compound & symmetry & method & result & experiment \\
\hline
Y$_{3}$Ga$_{5}$ZrO$_{14}$ & P321 & DFT-r2SCAN & average ion-clamped dielectric constant 3.80 & - \\
ordered YSe$_{1.75}$S$_{0.25}$ & P1 & DFT-r2SCAN & average ion-clamped dielectric constant 14.04 & - \\
SbAsS$_{3}$ & Pnma & r2SCAN+rVV10 and r2SCAN & average ion-clamped dielectric constant 11.00 & - \\
Cu$_{2}$CdSiTe$_{2}$S$_{2}$ & Fmm2 & DFT-r2SCAN & average ion-clamped dielectric constant 8.75 & - \\
zeta-niobium pentoxide & - & DFT-r2SCAN & average ion-clamped dielectric constant 5.60; mean static relative permittivity ε$_{s}$ 34.4; mean polar optical phonon energy 89 meV; average phonon energy 48 meV & Nb2O5 (amorphous): static permittivity = 41.4 (ac value) \\
ordered Mg$_{0.5}$Hg$_{0.5}$Se & P3m1 & r2SCAN+rVV10 and r2SCAN & average ion-clamped dielectric constant 6.97 & - \\
ordered CdTe$_{0.2}$Se$_{0.8}$ & P3m1 & r2SCAN+rVV10 and r2SCAN & average ion-clamped dielectric constant 6.67 & - \\
GeSb4S7 & P-3m1 & r2SCAN+rVV10 and r2SCAN & average ion-clamped dielectric constant 17.24 & - \\
ordered Sn$_{0.5}$Ge$_{0.5}$Te & R3m & r2SCAN+rVV10 and r2SCAN & average ion-clamped dielectric constant 19.24 & - \\
MgCd4O5 & I-4 & DFT-r2SCAN & average ion-clamped dielectric constant 5.20; mean static relative permittivity ε$_{s}$ 10.0; mean polar optical phonon energy 57 meV; average phonon energy 35 meV & - \\
RbGa3 & I-4m2 & DFT-r2SCAN & average ion-clamped dielectric constant 25.69 & - \\
La$_{3}$NbO$_{7}$ & C222$_{1}$ & DFT-r2SCAN & average ion-clamped dielectric constant 4.59 & - \\